a 2-atom Pd cluster on bare β-Si3N4(0001), lowest form found, unreacted with the surface; r2SCAN+rVV10 (remark: this method missed its lab check; this method wrongly makes the bulk metal magnetic; the surface is metastable, as it has a lower form); energy per atom relative to the bulk metal 0.06 eV